Computed values

Calculations on the (110) face of In3Mg4 in Immm, no. 71 (7.8 Å thin film) with PBEsol yield a surface energy of 0.55 J m⁻². With PBEsol, we obtain for the (110) face of AlMgScY in F-43m, no. 216 (10.0 Å thin film) a surface energy of 1.29 J m⁻². Calculations on the (010) surface of BaSr2RhO5 in Immm (8.9 Å film) with PET-OMat-S (machine-learned potential) yield a surface energy of 1.25 J m⁻². Calculations on the (100) face of Ag8Au3 in C2/m, no. 12 (13.1 Å thin film) with AM05 (remark: doubtful: it includes the strain energy of another functional's geometry) yield a surface energy of 1.34 J m⁻².